formula  symmetry  functional  theoretical onset above band gap [eV]  onset of direct absorption at 10 per μm [eV]  direct absorption at 589 nm [per μm]  efficiency of an ideal solar cell 0.5 μm thick by direct absorption [%]
K2PI5  I4mm, tetragonal  r2SCAN+rVV10 shifted to the HSE06 gap  0.17  2.61  0.00  10.5
Ba3OTe2  Pnma  r2SCAN+rVV10 shifted to the HSE06 gap  0.11  3.67  0.00  9.7
La2CuFeO6  P21/c  r2SCAN+U shifted to the HSE06 gap  0.51  1.96  60  17.1
Na4Co3PaO8  C2/m, monoclinic  r2SCAN+U shifted to the HSE06 gap  0.05  2.95  0.00  15.6
BiAuS2  Pm, monoclinic  r2SCAN+rVV10 shifted to the HSE06 gap  0.16  2.04  14  27.3
CsAgOsCl6  C2  r2SCAN+rVV10 shifted to the HSE06 gap  0.01  2.33  1.2  20.6
Li5SiP3  Cc, monoclinic  r2SCAN shifted to the HSE06 gap  0.13  2.57  0.85  18.2
Ag5SbSe4  Cmc2_1, orthorhombic  r2SCAN shifted to the HSE06 gap  0.27  2.12  9.8  23.0
C14H12BF2NO2  Cc, monoclinic  r2SCAN+rVV10 shifted to the HSE06 gap  0.01  2.98  0.00  4.1
CaMg2SbAs  P3m1, trigonal  r2SCAN+rVV10 shifted to the HSE06 gap  0.40  2.71  1.3  18.3
YHS  P-6m2, hexagonal  r2SCAN shifted to the HSE06 gap  0.57  3.98  0.00  3.0
Rb2KNpSe4  P2/m, monoclinic  r2SCAN+rVV10 shifted to the HSE06 gap  0.25  1.31  8.1  22.4
NaLi2NpS4  I-4m2, tetragonal  r2SCAN shifted to the HSE06 gap  0.11  1.73  20  27.2
PbPaNS2  P4/nmm, tetragonal  r2SCAN+rVV10 shifted to the HSE06 gap  0.36  2.09  11  23.7
alpha-NbO2  I41/a  r2SCAN shifted to the HSE06 gap  0.21  1.83  27  24.8
GaS  R3m, rhombohedral  r2SCAN+rVV10 shifted to the HSE06 gap  0.58  3.98  0.00  4.5